HSE06 run on orthorhombic Hg₄Se₃Te (space group Pmn2₁), neutral Se-on-Te antisite defect (Se_Te), 32-atom cell finished: theoretical widest gap near the Fermi level = 0.247 eV, theoretical gap between filled and empty levels = 0.247 eV
PBEsol run on trigonal Hf₆GeAs₂ (space group P31m), Ti substitutional on Hf (Ti_Hf) (12-fold site), 1 in 18 finished: substitution energy = -0.3 eV
r2SCAN+rVV10 run on monoclinic TaAt₄ (space group C2/m) (remark: doubtful: it includes the strain energy of another functional's geometry) finished: energy of formation = -0.5 eV/atom
LDA run on CoSe2 (space group P-3m1), sheet, 3 layers finished: density of states within about 0.2 eV of the Fermi level = 0.702 states/eV per atom
PBEsol run on MgScCu₂, (10-10) film, about 11 Å thick (on the ordered crystal's own axes), with Au for the outermost Cu finished: mean distance to the nearest neighbour = 2.571 Å, height between the outermost atoms = 10.20 Å, distance from a replaced site to the nearest atom of the rest of the film = 2.623 Å
PET-OMat-S (machine-learned potential) run on orthorhombic Ta₂Ti₂Mo₅ (space group Fmm2) finished: transverse speed of sound in a polycrystal = 2.159 km/s, elastic Debye temperature = 285.9 K
HSE06 run on (0 0 1) tetragonal Mg₄VO₅ surface (space group I4/m), 6.4 Å film (remark: not the ground state) finished: largest spin moment on one atom = 2.413 μB
rVV10 run on VSnS4 (space group Pmn21), sheet, 2 layers (remark: doubtful: the cells may differ in a second way, such as a distortion that only some of them made, so their differences needn't come from the stated change) finished: work function = 6.2 eV